compound & symmetry & system & functional & ΔE$_{sub}$ [eV] \\
\hline
orthorhombic Pb$_{3}$O$_{4}$ & Pbam & Be dopant on a Pb site (Be$_\text{Pb}$) (site 2 of 2), site fraction 1/12 & r²SCAN+rVV10 & -1.56 \\